Computed values

gaseous boron trifluoride (BF3), B atom (bonded to 3 F), isolated, in vacuum by CCSD(T) with a fixed core hole on r2SCAN+rVV10 geometries => B 1s CLS relative to B coordinated to 3 Cl in an isolated BCl3 molecule 2.96 eV
amorphous In-Ga-Zn oxide (In:Ga:Zn = 1:1:4), O atom (of those within 4 Å) whose 1s level changes most at an O vacancy (charge +2) by DFT-r2SCAN (remark: such values missed their lab check; a learned potential made the glass; some sites include a lasting rearrangement of the glass) => size of the quadrupole coupling C_Q of ¹⁷O, mean over the 4 sites where it's bonded to 4 Zn 1.67 MHz
amorphous gallium zinc oxide with an atomic Ga:Zn ratio of 1:5, O atom (neighbours Ga at 1.88 Å (which has 4 O), Zn at 1.94 Å (4 O), Zn at 2.05 Å (4 O), Zn at 2.27 Å (4 O); 2.79 Å from the defect) at an O vacancy (charge +2; the missing O was bonded to 4 Zn; nearest metals Zn at 2.1 Å, Zn at 2.6 Å, Zn at 2.7 Å, Zn at 2.8 Å and Zn at 3.4 Å), smeared by 1 eV, energy axis anchored to the peak position measured for ZnO by r2SCAN with half a core hole (remark: such values missed their lab check; a learned potential made the glass) => O K-edge absorption threshold (taken at a cross-section of 0.25 Mb) 531.64 eV, spectral centroid E_c of the oxygen K-edge absorption in the range 528 to 548 eV 538.98 eV, O K-edge XAS peak position (1st of 4 peaks) 536.1 eV, O K-edge XAS peak position (peak 2 of 4) 537.9 eV, E_peak (O K-edge absorption, peak 3 of 4) 541.2 eV, oxygen K-edge absorption peak energy (4th of 4 peaks) 547.1 eV
amorphous mixed oxide of indium, gallium and zinc in the atomic proportions 1:3:2, O atom (neighbours Ga at 1.85 Å (which has 4 O), Ga at 1.88 Å (4 O), Zn at 1.96 Å (4 O); 3.54 Å from the defect) at an O vacancy (charge 0; the missing O was bonded to 1 Ga and 3 Zn; nearest metals Zn at 1.2 Å, Ga at 1.4 Å, Zn at 3.0 Å, Zn at 3.2 Å and Ga at 3.2 Å) by DFT-r2SCAN (remark: such values missed their lab check; a learned potential made the glass; includes a lasting rearrangement of the glass) => ¹⁷O C_Q 4.95 MHz, quadrupole asymmetry parameter η 0.21
reaction Al(CH3CH(CH2)CH3)3* → Al(CH3CH(CH2)CH3)2* + CH3CH(CH2)CH3* on Al-terminated RuAl(100) precovered with 1.9 (EtCp) per nm², 1.61 nm² surface supercell by rev-vdW-DF2 (remark: this method missed its lab check on clean surfaces' barriers; the layer rearranges into a lower form than its reference; counts from the reactant's rearranged layer; the top may be too high, as its layer is in a higher form than the reactant's; the search may have missed a lower arrangement of the layer) => transition-state energy relative to the adsorbed reactant 0.73 eV
unsaturated bond on a Si atom bonded to three other Si atoms, close to the interface of SiO2 on Si(001), 0.7 Å into the Si from interface 2, total charge 0, reaction: Si-F + H2O → Si-OH + HF by r2SCAN + transition-state theory with a kT/h prefactor (remark: one path at one site in one model; not checked against measurements) => log₁₀ of the forward reaction rate (s⁻¹) including zero-point energy at 125 °C -0.2, log₁₀ of the forward reaction rate (s⁻¹) including zero-point energy at 400 °C 5.4, decadic logarithm of the ZPVE-corrected rate constant of the reverse reaction in s⁻¹ at 125 °C 2.6, decadic logarithm of the ZPVE-corrected rate constant of the reverse reaction in s⁻¹ at 400 °C 7.1
amorphous In-Ga-Zn oxide (In:Ga:Zn = 1:4:1), Ga atom (bonded to 5 O; to 6 O without the defect; 2.21 Å from the defect) at an O vacancy holding two H (charge +2; as one H on metal and a hydroxyl; the missing O was bonded to 1 In, 1 Ga and 2 Zn; nearest metals Zn at 1.9 Å, Zn at 2.0 Å, Ga at 2.2 Å, In at 2.4 Å and Ga at 3.5 Å) by HSE06 on r2SCAN geometries (remark: such values missed their lab check; a learned potential made the glass; the structure isn't a minimum in HSE06) => nuclear quadrupole coupling constant C_Q of ⁷¹Ga 8.5 MHz
cubic diamond (carbon), complex of H in an interstitial position and a substitutional Sn dopant, spin state with total moment 1 μB for defect charge 0 and 0 μB for defect charge -1 by DD-r2SCAN (remark: the pair isn't bound at some charges; such values missed their lab check) => vertical luminescence energy for conduction-band electron capture, initial defect charge 0 1.25 eV, vertical optical ionization energy, electron to the conduction band, initial charge state -1 1.91 eV, vertical luminescence energy for valence-band hole capture, initial defect charge -1 3.68 eV, Franck-Condon photoionization energy for hole release from charge 0 4.33 eV